Computed values

Compound	Functional	Mean linear thermal expansivity at room temperature from fully quasi-harmonic HSE06 phonons [10⁻⁶/K]	experimental value
cristobalite-like BPO4	fully quasi-harmonic phonons in HSE06 (with r²SCAN's k-mesh correction)	6.1	linear thermal expansion coefficient = 9 10⁻⁶/K (298 to 1273 K)